DFT results

LiCd2GaS4 in I-42m / DFT-LDA / computed width of the largest electronic gap close to EF 1.762 eV / computed highest occupied to lowest unoccupied eigenvalue gap 1.762 eV
trigonal MgZn5S5Se in P3m1, neutral S vacancy defect (site 1 of 5), periodic cell with 36 atoms / MN15 / computed width of the largest electronic gap close to EF 4.047 eV / computed highest occupied to lowest unoccupied eigenvalue gap 4.047 eV
trigonal Pb3TiSn2O9 in P3m1, substitutional In on the Pb site (site 3 of 3), 1/6 substitution / hybrid DFT (HSE06) (remark: doubtful) / computed width of the largest electronic gap close to EF 0.873 eV / total spin magnetic moment of the cell 0.500 μ_B / maximum atom-resolved spin moment 0.245 μ_B
tetragonal La2Cd2PSbO2 in P4mm / hybrid DFT (HSE06) / computed width of the largest electronic gap close to EF 1.405 eV / computed highest occupied to lowest unoccupied eigenvalue gap 1.405 eV